Computed values

compound, space group, case, functional, result
α-Al2O3, R-3c, "pair made of O-site N and Al-site Ga (NO–GaAl), charge 0, spin 1/2, about C1 symmetry, nucleus: Al with 5 O at 1.84 to 2.02 Å and 1 N at 2.03 Å, 2.03 Å from the atom with the most spin", DD-PBE0 on HSE06 geometries, quadrupole coupling eQVzz/h of ²⁷Al -2.76 MHz; net spin on the atom (in its Voronoi cell) 0.011 electrons
AlN, -, "Al-site Mn (MnAl), charge +2, spin 1, about C3v symmetry, nucleus: Al with 4 N at 1.86 to 2.00 Å, 3.1 Å from the atom with the most spin, mean of 3 alike", HSE06, quadrupole coupling eQVzz/h of ²⁷Al 11.2 MHz; field-gradient asymmetry η 0.07; net spin on the atom (in its Voronoi cell) 0.006 electrons; net s spin on the atom (in its PAW sphere) 0.002 electrons; net p spin on the atom (in its PAW sphere) 0.003 electrons